DFT results

At the harmonic transition-state theory on rev-vdW-DF2 level, the reaction CH3CH2CH2* → CH3CHCH2* + H* on Al/Ni-terminated NiAl(110) (remark: this method missed its lab check on barriers) shows a log10 of the forward rate constant in s⁻¹ (200 °C) of 6.7, a log10 of the forward rate constant in s⁻¹ (300 °C) of 7.8, a log10 of the forward rate constant in s⁻¹ (400 °C) of 8.5 and a log10 of the backward rate constant in s⁻¹ (300 °C, per site at unit coverages) of 7.4.

According to harmonic transition-state theory on rev-vdW-DF2, HF* + O* → OH* + F* on Ir(211) (remark: this method missed its lab check on barriers) has a log10 of the forward rate constant in s⁻¹ (200 °C, per site at unit coverages) of 11.1, a log10 of the forward rate constant in s⁻¹ (300 °C, per site at unit coverages) of 11.1, a log10 of the forward rate constant in s⁻¹ (400 °C, per site at unit coverages) of 11.0 and a log10 of the backward rate constant in s⁻¹ (300 °C, per site at unit coverages) of 7.8.

According to harmonic transition-state theory on RPBE//rev-vdW-DF2, loss of the CH3C(O)CHC(CH2)O ligand from Ru(CH3C(O)CHC(CH2)O)* to the Ru(10-11) surface, leaving Ru* has a log10 of the forward rate constant in s⁻¹ (200 °C) of 5.1, a log10 of the forward rate constant in s⁻¹ (300 °C) of 6.5, a log10 of the forward rate constant in s⁻¹ (400 °C) of 7.5 and a log10 of the backward rate constant in s⁻¹ (300 °C, per site at unit coverages) of 5.2.

According to harmonic transition-state theory on optB88-vdW//rev-vdW-DF2, formation of cyclo[C(CH2CH3)CH2CH2CH2CH2]* and H* from cyclo[CH(CH2CH3)CH2CH2CH2CH2]* on the Co(0001) facet (remark: the same calculation in rev-vdW-DF2 missed its lab check on barriers) has a log10 of the forward rate constant in s⁻¹ (200 °C) of 0.6, a log10 of the forward rate constant in s⁻¹ (300 °C) of 2.6, a log10 of the forward rate constant in s⁻¹ (400 °C) of 4.0, a log10 of the backward rate constant in s⁻¹ (300 °C, per site at unit coverages) of 8.4 and a log10 of the reaction probability per collision from the gas (300 °C) of -6.7.

According to harmonic transition-state theory on r2SCAN+rVV10//rev-vdW-DF2, CH2CHCHCH2* → CH2CHCHCH* + H* on Rh(111) (remark: the same calculation in rev-vdW-DF2 missed its lab check on barriers; the slab's lower magnetic state isn't used) has a log10 of the forward rate constant in s⁻¹ (200 °C) of 8.7, a log10 of the forward rate constant in s⁻¹ (300 °C) of 9.4, a log10 of the forward rate constant in s⁻¹ (400 °C) of 9.9, a log10 of the backward rate constant in s⁻¹ (300 °C, per site at unit coverages) of 7.3 and a log10 of the reaction probability per collision from the gas (300 °C) of 0.0.

At the harmonic transition-state theory on rev-vdW-DF2 level, the reaction SiHN(CH3)2* → SiN(CH3)2* + H* on Si-terminated HfSi(210) (axes b < c < a) (remark: this method missed its lab check on barriers) shows a log10 of the forward rate constant in s⁻¹ (200 °C) of 7.8, a log10 of the forward rate constant in s⁻¹ (300 °C) of 8.8, a log10 of the forward rate constant in s⁻¹ (400 °C) of 9.5 and a log10 of the backward rate constant in s⁻¹ (300 °C, per site at unit coverages) of 10.5.

According to harmonic transition-state theory on RPBE//rev-vdW-DF2, C2H4* → 2 CH2* on Al-terminated Al3Ti(110) (remark: the reactant is unbound in this method, so this means little) has a log10 of the forward rate constant in s⁻¹ (200 °C) of 1.8, a log10 of the forward rate constant in s⁻¹ (300 °C) of 3.9 and a log10 of the forward rate constant in s⁻¹ (400 °C) of 5.4.

At the harmonic transition-state theory on RPBE//rev-vdW-DF2 level, the decomposition of chemisorbed or physisorbed CH3CHCH to surface-bound CH3CCH and H on Hf/N-terminated HfN(100) (remark: the program warned about an electronic state) shows a log10 of the forward rate constant in s⁻¹ (200 °C) of 1.5, a log10 of the forward rate constant in s⁻¹ (300 °C) of 3.4, a log10 of the forward rate constant in s⁻¹ (400 °C) of 4.8 and a log10 of the backward rate constant in s⁻¹ (300 °C, per site at unit coverages) of 3.8.

At the harmonic transition-state theory on RPBE//rev-vdW-DF2 level, the reaction Ti(NH2)Br3* → TiBr3* + NH2* on N/Ti-terminated TiN(100) shows a log10 of the forward rate constant in s⁻¹ (200 °C) of -2.9, a log10 of the forward rate constant in s⁻¹ (300 °C) of 0.0, a log10 of the forward rate constant in s⁻¹ (400 °C) of 2.1 and a log10 of the backward rate constant in s⁻¹ (300 °C, per site at unit coverages) of 9.7.

At the harmonic transition-state theory on rev-vdW-DF2 level, Cl loss from adsorbed Mo(NH3)Cl4 to give Mo(NH3)Cl3* and Cl* on β-Mo2N(001) with Mo/N termination (remark: this method missed its lab check on barriers) shows a log10 of the forward rate constant in s⁻¹ (200 °C) of 8.3, a log10 of the forward rate constant in s⁻¹ (300 °C) of 9.1, a log10 of the forward rate constant in s⁻¹ (400 °C) of 9.7 and a log10 of the backward rate constant in s⁻¹ (300 °C, per site at unit coverages) of 7.7.

According to harmonic transition-state theory on RPBE//rev-vdW-DF2, cleavage of iodine from surface-bound SiHI, with SiH and I both staying adsorbed, on NbSi2(10-12) terminated by silicon (remark: the saddle is mainly another motion than the bond's breaking) has a log10 of the forward rate constant in s⁻¹ (200 °C) of 6.1, a log10 of the forward rate constant in s⁻¹ (300 °C) of 7.3, a log10 of the forward rate constant in s⁻¹ (400 °C) of 8.1 and a log10 of the backward rate constant in s⁻¹ (300 °C, per site at unit coverages) of 2.1.

According to harmonic transition-state theory on r2SCAN+rVV10//rev-vdW-DF2, MoOBr3* → MoBr3* + O* on Mo(110) (remark: the same calculation in rev-vdW-DF2 missed its lab check on barriers; a reactant or product has no intact minimum; further bonds break past the saddle) has a log10 of the forward rate constant in s⁻¹ (200 °C) of 4.9, a log10 of the forward rate constant in s⁻¹ (300 °C) of 6.3 and a log10 of the forward rate constant in s⁻¹ (400 °C) of 7.2.

According to harmonic transition-state theory on rev-vdW-DF2, the surface reaction CH2CH* → C2H2* + H* on the Si-terminated PtSi(011) surface (axes b < a < c) (remark: this method missed its lab check on barriers) has a log10 of the forward rate constant in s⁻¹ (200 °C) of -2.0, a log10 of the forward rate constant in s⁻¹ (300 °C) of 0.4, a log10 of the forward rate constant in s⁻¹ (400 °C) of 2.1 and a log10 of the backward rate constant in s⁻¹ (300 °C, per site at unit coverages) of 0.3.

At the harmonic transition-state theory on r2SCAN+rVV10//rev-vdW-DF2 level, the decomposition of chemisorbed or physisorbed SiClF to surface-bound SiCl and F on Ni/Si-terminated NiSi(111) (remark: the same calculation in rev-vdW-DF2 missed its lab check on barriers; the surface itself rearranges) shows a log10 of the forward rate constant in s⁻¹ (200 °C) of 8.7, a log10 of the forward rate constant in s⁻¹ (300 °C) of 9.3, a log10 of the forward rate constant in s⁻¹ (400 °C) of 9.8 and a log10 of the backward rate constant in s⁻¹ (300 °C, per site at unit coverages) of 0.9.

According to harmonic transition-state theory on RPBE//rev-vdW-DF2, the reaction Me-amd* + CH3OH* → HMe-amd* + CH3O* on Ni(111) (HMe-amd: N,N'-dimethylacetamidine, Me-amd: N,N'-dimethylacetamidinate) has a log10 of the forward rate constant in s⁻¹ (200 °C, per site at unit coverages) of 5.4, a log10 of the forward rate constant in s⁻¹ (300 °C, per site at unit coverages) of 6.3, a log10 of the forward rate constant in s⁻¹ (400 °C, per site at unit coverages) of 7.0 and a log10 of the backward rate constant in s⁻¹ (300 °C, per site at unit coverages) of 10.2.

At the harmonic transition-state theory on RPBE//rev-vdW-DF2 level, SiH4_ads + F_ads → SiH3_ads + HF_ads over MnP-type RhSi(011) with Si termination (cell axes b < a < c) (remark: only an estimate, as no saddle converged) shows a log10 of the forward rate constant in s⁻¹ (200 °C, per site at unit coverages) of 1.4, a log10 of the forward rate constant in s⁻¹ (300 °C, per site at unit coverages) of 3.3, a log10 of the forward rate constant in s⁻¹ (400 °C, per site at unit coverages) of 4.6 and a log10 of the backward rate constant in s⁻¹ (300 °C, per site at unit coverages) of 7.7.

According to harmonic transition-state theory on r2SCAN+rVV10//rev-vdW-DF2, the reaction SiBr2Cl* → SiBrCl* + Br* on Si-terminated hexagonal MoSi2(10-11) (remark: the same calculation in rev-vdW-DF2 missed its lab check on barriers; the surface itself rearranges) has a log10 of the forward rate constant in s⁻¹ (200 °C) of 11.0, a log10 of the forward rate constant in s⁻¹ (300 °C) of 11.3, a log10 of the forward rate constant in s⁻¹ (400 °C) of 11.5 and a log10 of the backward rate constant in s⁻¹ (300 °C, per site at unit coverages) of 2.7.

At the harmonic transition-state theory on RPBE//rev-vdW-DF2 level, the reaction H2* + Cl* → HCl* + H* on Si/Ti-terminated C54-TiSi2(131) (axes a < b < c) (remark: freeing the products takes more than this barrier; a reactant or product has no intact minimum) shows a log10 of the forward rate constant in s⁻¹ (200 °C, per site at unit coverages) of -4.4, a log10 of the forward rate constant in s⁻¹ (300 °C, per site at unit coverages) of -1.7 and a log10 of the forward rate constant in s⁻¹ (400 °C, per site at unit coverages) of 0.3.

At the harmonic transition-state theory on r2SCAN+rVV10//rev-vdW-DF2 level, the decomposition of chemisorbed or physisorbed COH to surface-bound CO and H on Co/Si-terminated CoSi2(110) (remark: the same calculation in rev-vdW-DF2 missed its lab check on barriers) shows a log10 of the forward rate constant in s⁻¹ (200 °C) of 7.5, a log10 of the forward rate constant in s⁻¹ (300 °C) of 8.5, a log10 of the forward rate constant in s⁻¹ (400 °C) of 9.2 and a log10 of the backward rate constant in s⁻¹ (300 °C, per site at unit coverages) of -3.8.

At the harmonic transition-state theory on RPBE//rev-vdW-DF2 level, the reaction Al(CH3CH(CH2)CH3)F2* → AlF2* + CH3CH(CH2)CH3* on Al/Ir-terminated IrAl(110) (remark: an earlier saddle may be higher; no saddle was found on the path) shows a log10 of the forward rate constant in s⁻¹ (200 °C) of 7.7, a log10 of the forward rate constant in s⁻¹ (300 °C) of 8.8, a log10 of the forward rate constant in s⁻¹ (400 °C) of 9.5, a log10 of the backward rate constant in s⁻¹ (300 °C, per site at unit coverages) of 7.6 and a log10 of the reaction probability per collision from the gas (300 °C) of -0.2.

According to harmonic transition-state theory on rev-vdW-DF2, the TiSi(210) surface reaction SiH2I2* → SiH2I* + I* (Si-terminated slab, cell edges b < c < a) (remark: this method missed its lab check on barriers; it probably has a faster way to split; no saddle, as the path falls straight to the products) has a log10 of the forward rate constant in s⁻¹ (200 °C) of 11.9, a log10 of the forward rate constant in s⁻¹ (300 °C) of 12.1, a log10 of the forward rate constant in s⁻¹ (400 °C) of 12.2, a log10 of the backward rate constant in s⁻¹ (300 °C, per site at unit coverages) of 8.9 and a log10 of the reaction probability per collision from the gas (300 °C) of 0.0.

According to harmonic transition-state theory on RPBE//rev-vdW-DF2, the reaction Al(C2H5)(MeCp)* → Al(MeCp)* + C2H5* on Al/Sc-terminated Al3Sc(111) has a log10 of the forward rate constant in s⁻¹ (200 °C) of 6.2, a log10 of the forward rate constant in s⁻¹ (300 °C) of 7.3, a log10 of the forward rate constant in s⁻¹ (400 °C) of 8.1 and a log10 of the backward rate constant in s⁻¹ (300 °C, per site at unit coverages) of 4.0.